Simulation summary

SiMeCl3 adsorbed on Ru(0001), with a quarter layer of O in hcp hollows (2×2), associative (non-dissociative) adsorption at 0.99 nm⁻²
functional: r²SCAN+rVV10
remark: at best metastable, as a reacted form is lower in r2SCAN+rVV10
Bader net charge on the adsorbed molecule or its fragments: 0.04 e
ΔΦ_ads: -0.62 eV

MoCl₂ adsorbed on N-precovered Mo(110) with 7.1 N atoms per nm², 1.12 nm² surface supercell
functional: rev-vdW-DF2
remark: the layer rearranges into a higher form than its reference, and a lower one may exist
net adsorbate charge (Bader partitioning of the electron density): 0.16 e
work-function difference between the surface with and without the adsorbate: 0.27 eV
highest-frequency harmonic mode of the adsorbate: 387 cm⁻¹

Ir(MeCp)(chd) adsorbed on Ir(111) precovered with 5.0 O per nm², 1.61 nm² cell, chd: 1,3-cyclohexadiene
functional: rev-vdW-DF2
net adsorbate charge (Bader partitioning of the electron density): 0.47 e
work-function difference between the surface with and without the adsorbate: -1.70 eV
highest-frequency harmonic mode of the adsorbate: 3138 cm⁻¹

adsorbed CH3CO2H on the bare (110) facet of RuAl, associative (non-dissociative) adsorption at 1.00 nm⁻²
functional: r²SCAN+rVV10
Bader net charge on the adsorbed molecule or its fragments: -0.75 e
ΔΦ_ads: -0.70 eV

Rh(acac)3(ads) on Rh(111) at a precoverage of 7.6 H nm⁻², 1.57 nm² cell, acac: acetylacetonate
functional: rev-vdW-DF2
net adsorbate charge (Bader partitioning of the electron density): -0.66 e
work-function difference between the surface with and without the adsorbate: -1.51 eV
highest-frequency harmonic mode of the adsorbate: 3111 cm⁻¹

H2S adsorbed on bare α-Al2O3(0001), coverage 0.73 per nm², intact
functional: r²SCAN+rVV10
remark: at best metastable, as a reacted form is lower in r2SCAN+rVV10
Bader net charge on the adsorbed molecule or its fragments: 0.01 e
adsorption-induced change in vacuum level, ΔE_vac: -0.28 eV

atomic Si adsorbed on Si-terminated tetragonal MoSi2(112) precovered with 7.3 Si per nm², 1.24 nm² cell
functional: rev-vdW-DF2
remark: the surface itself rearranges; the layer rearranges into a lower form than its reference; the search may have missed a lower arrangement of the layer
net adsorbate charge (Bader partitioning of the electron density): 0.09 e
work-function difference between the surface with and without the adsorbate: -0.15 eV
highest-frequency harmonic mode of the adsorbate: 264 cm⁻¹

adsorbed F₂ on alpha-cristobalite SiO₂(101), 4.9 single SiOH/nm², associative (non-dissociative) adsorption at 0.61 nm⁻²
functional: r²SCAN+rVV10
remark: at best metastable, as a reacted form is lower in r2SCAN+rVV10
Bader net charge on the adsorbed molecule or its fragments: -0.04 e
adsorption-induced change in vacuum level, ΔE_vac: -0.01 eV

Zr(NMe2)4 adsorbed on TiN(111), with a full layer of NH in the places of the next N, associative (non-dissociative) adsorption at 0.68 nm⁻²
functional: r²SCAN+rVV10
remark: an idealized termination
Bader net charge on the adsorbed molecule or its fragments: 0.03 e
ΔΦ_ads: 0.02 eV

acetylacetone (enol) adsorbed on a free monolayer of MoS2, associative (non-dissociative) adsorption at 0.72 nm⁻²
functional: r²SCAN+rVV10
Bader net charge on the adsorbed molecule or its fragments: 0.00 e
adsorption-induced change in vacuum level, ΔE_vac: -0.22 eV

adsorbed H₂S on fluorinated bixbyite-phase Y₂O₃(111) with a bridging F density of 3.1 nm⁻², associative (non-dissociative) adsorption at 0.52 nm⁻²
functional: r²SCAN+rVV10
remark: at best metastable, as a reacted form is lower in r2SCAN+rVV10
Bader net charge on the adsorbed molecule or its fragments: 0.00 e
adsorption-induced change in vacuum level, ΔE_vac: 0.07 eV

PhSH adsorbed on bare W(110), coverage 0.88 per nm², intact
functional: r²SCAN+rVV10
remark: at best metastable, as a reacted form is lower in r2SCAN+rVV10
Bader net charge on the adsorbed molecule or its fragments: -1.49 e
ΔΦ_ads: -1.05 eV

H* on clean rutile TiO₂(110), adsorbate surface density 0.87 × 10¹⁸ m⁻²
functional: r²SCAN+rVV10
remark: a self-trapped state could be lower; the gap nearly closes, so it's sensitive to the cell and method
Bader net charge on the adsorbed molecule or its fragments: 0.61 e
adsorption-induced change in vacuum level, ΔE_vac: -0.59 eV
adsorbate magnetic moment, Hirshfeld spin analysis, magnitude: 0.00 μB

atomic hydrogen on the nickel/silicon-terminated (111) face of NiSi precovered with silicon at 10.4 atoms/nm², 1.16 nm² surface supercell
functional: rev-vdW-DF2
net adsorbate charge (Bader partitioning of the electron density): -0.63 e
work-function difference between the surface with and without the adsorbate: -0.16 eV
highest-frequency harmonic mode of the adsorbate: 2052 cm⁻¹

Ni(cyclo[CCHCHCHCH])(NO) adsorbed on Ni(111)
functional: rev-vdW-DF2
remark: a ligand is bound by another atom than usual
net adsorbate charge (Bader partitioning of the electron density): -0.98 e
work function change upon adsorption at one adsorbate per 0.85 nm²: -0.76 eV
highest-frequency harmonic mode of the adsorbate: 3091 cm⁻¹

acac adsorbed on Al/Ni-terminated NiAl(110), acac: acetylacetonate
functional: rev-vdW-DF2
net adsorbate charge (Bader partitioning of the electron density): -0.98 e
work function change upon adsorption at one adsorbate per 0.94 nm²: -1.10 eV
highest-frequency harmonic mode of the adsorbate: 3108 cm⁻¹

Pt(CH3C(O)CHC(CH2)O) adsorbed on Si-terminated PtSi(011) (axes b < a < c)
functional: rev-vdW-DF2
net adsorbate charge (Bader partitioning of the electron density): -2.00 e
work function change upon adsorption at one adsorbate per 1.58 nm²: -0.47 eV
highest-frequency harmonic mode of the adsorbate: 3089 cm⁻¹

atomic F adsorbed on hydroxylated rutile SnO2(110), with 4.7 terminal OH and 4.7 bridging OH per nm², adsorbate surface density 0.78 × 10¹⁸ m⁻²
functional: r²SCAN+rVV10
remark: at best metastable, as a reacted form is lower in r2SCAN+rVV10
Bader net charge on the adsorbed molecule or its fragments: -0.54 e
adsorption-induced change in vacuum level, ΔE_vac: 0.30 eV
adsorbate magnetic moment, Hirshfeld spin analysis, magnitude: 0.37 μB

Ti(CH3CH(CH3)O) adsorbed on Si-terminated C49-TiSi2(021) (axes a < c < b)
functional: rev-vdW-DF2
net adsorbate charge (Bader partitioning of the electron density): 0.84 e
work function change upon adsorption at one adsorbate per 1.36 nm²: -0.52 eV
highest-frequency harmonic mode of the adsorbate: 3025 cm⁻¹

RuCp2 adsorbed on hydroxylated monoclinic HfO2(-111), with 2.3 terminal OH and 2.3 bridging OH per nm², associative (non-dissociative) adsorption at 0.76 nm⁻²
functional: r²SCAN+rVV10
Bader net charge on the adsorbed molecule or its fragments: 0.04 e
adsorption-induced change in vacuum level, ΔE_vac: -0.42 eV

amorphous InGaZnO₄ bearing 6.9 OH per nm², with adsorbed H₂O₂, associative (non-dissociative) adsorption at 0.86 nm⁻²
functional: r²SCAN+rVV10
remark: one small patch, and a learned potential made the glass; the surface is metastable, as it has a lower form
Bader net charge on the adsorbed molecule or its fragments: -0.08 e
adsorption-induced change in vacuum level, ΔE_vac: -0.06 eV

SiHI adsorbed on Ni-terminated δ-Ni2Si(100) (axes b < a < c)
functional: rev-vdW-DF2
net adsorbate charge (Bader partitioning of the electron density): 0.26 e
work function change upon adsorption at one adsorbate per 1.05 nm²: -0.08 eV
highest-frequency harmonic mode of the adsorbate: 2065 cm⁻¹

AlMe2Cl adsorbed on the bare GaP(110) surface, associative (non-dissociative) adsorption at 0.80 nm⁻²
functional: r²SCAN+rVV10
Bader net charge on the adsorbed molecule or its fragments: 0.07 e
adsorption-induced change in vacuum level, ΔE_vac: -0.04 eV

CHCCHCHC adsorbed on Cu(111)
functional: rev-vdW-DF2
net adsorbate charge (Bader partitioning of the electron density): -1.11 e
work function change upon adsorption at one adsorbate per 0.9 nm²: -0.53 eV
highest-frequency harmonic mode of the adsorbate: 3029 cm⁻¹

EtOH adsorbed on Si(100)-(2×1), with one H on each dimer atom, associative (non-dissociative) adsorption at 0.85 nm⁻²
functional: r²SCAN+rVV10
Bader net charge on the adsorbed molecule or its fragments: -0.02 e
adsorption-induced change in vacuum level, ΔE_vac: -0.38 eV

SiIN(C(CH3)(NCH3))(CH3) adsorbed on Sc/Si-terminated ScSi(010) (axes c < a < b)
functional: rev-vdW-DF2
remark: the program warned about an electronic state; some starts fell apart, so it may be short-lived
net adsorbate charge (Bader partitioning of the electron density): -1.68 e
work function change upon adsorption at one adsorbate per 1.16 nm²: 0.42 eV
highest-frequency harmonic mode of the adsorbate: 3001 cm⁻¹

SiClCH₂CHCH₂/CoSi₂(111) (Si-terminated)
functional: rev-vdW-DF2
net adsorbate charge (Bader partitioning of the electron density): -0.81 e
work function change upon adsorption at one adsorbate per 1.12 nm²: -0.46 eV
highest-frequency harmonic mode of the adsorbate: 2984 cm⁻¹

AlH(CH3)2F adsorbed on Al-terminated Al3Ti(110)
functional: rev-vdW-DF2
net adsorbate charge (Bader partitioning of the electron density): -0.94 e
work function change upon adsorption at one adsorbate per 1.4 nm²: 0.12 eV
highest-frequency harmonic mode of the adsorbate: 3002 cm⁻¹

CH₂OH/IrSi(011), Si-terminated, axes b < a < c
functional: rev-vdW-DF2
net adsorbate charge (Bader partitioning of the electron density): -0.35 e
work function change upon adsorption at one adsorbate per 1.57 nm²: -0.45 eV
highest-frequency harmonic mode of the adsorbate: 3552 cm⁻¹

TiCl₄ adsorbed on Ge(111)-(1×1)-H with monolayer H termination of the top Ge atoms, associative (non-dissociative) adsorption at 0.80 nm⁻²
functional: r²SCAN+rVV10
remark: the gap nearly closes, so it's sensitive to the cell and method
Bader net charge on the adsorbed molecule or its fragments: -0.04 e
adsorption-induced change in vacuum level, ΔE_vac: 0.11 eV

Ta((CH3)3CN)(N(CH3)2) adsorbed on Si-terminated TaSi2(10-12)
functional: rev-vdW-DF2
net adsorbate charge (Bader partitioning of the electron density): -0.36 e
work function change upon adsorption at one adsorbate per 1.53 nm²: -1.00 eV
highest-frequency harmonic mode of the adsorbate: 3018 cm⁻¹

CH₃C(CH₂)NH/NiSi₂(111) (Si-terminated)
functional: rev-vdW-DF2
net adsorbate charge (Bader partitioning of the electron density): -0.72 e
work function change upon adsorption at one adsorbate per 1.15 nm²: -0.95 eV
highest-frequency harmonic mode of the adsorbate: 3367 cm⁻¹